Computed values

Compound & Case & Functional & Remark & Result \\
\hline
a free-standing (001) film of 6 cation layers cut from polar orthorhombic (Pca21) Hf0.5Zr0.5O2 & polar axis c, Hf and Zr in alternate planes, at +1.5% biaxial strain, with 1 × (OH⁻ added on the positive face and H⁺ added on the negative face) per 27 Å² cell & r2SCAN+rVV10 & not checked against measurements & average bond length of 2-fold coordinated O at the negative polar surface 2.01 Å; average Bader charge of O bonded to 2 cations at the negative polar face -1.23 e; average bond length of 3-fold coordinated O at the negative polar surface 2.18 Å; average Bader charge of O bonded to 3 cations at the negative polar face -1.35 e; average bond length of 4-fold coordinated O at the negative polar surface 2.18 Å; average Bader charge of O bonded to 4 cations at the negative polar face -1.33 e \\
unsupported 3-cation-layer (001) slab cleaved from ferroelectric o-HfO$_{2}$ (Pca21) & polarization along the c axis, (1×2) surface cell, 1 O²⁻ added to the positive side and 1 removed from the negative side per 52 Å² & r2SCAN+rVV10 & not checked against measurements; it may have no barrier to the lower form; only metastable & mean M–(μ_2-O) bond distance on the face with positive bound charge 1.97 Å; average Bader charge on O atoms bonded to 2 cations at the positively polarized surface -1.23 e; mean M–(μ_4-O) bond distance on the face with positive bound charge 2.21 Å; average Bader charge on O atoms bonded to 4 cations at the positively polarized surface -1.34 e \\
unsupported 6-cation-layer (001) slab cleaved from ferroelectric o-ZrO$_{2}$ (Pca21) & polar axis ∥ c, biaxial strain ε = -3%, 1 × (OH⁻ on the +P face, H⁺ on the −P face) added per 25 Å² surface cell & r2SCAN+rVV10 & not checked against measurements & mean M–(μ_2-O) bond distance on the face with positive bound charge 1.99 Å; average Bader charge on O atoms bonded to 2 cations at the positively polarized surface -1.29 e; mean M–(μ_4-O) bond distance on the face with positive bound charge 2.19 Å; average Bader charge on O atoms bonded to 4 cations at the positively polarized surface -1.36 e; average bond length of OH coordinated to 2 cations on the positively polarized surface 2.22 Å; avg. Bader partial charge of OH (bound to 2 cations, positive polar surface) -0.70 e \\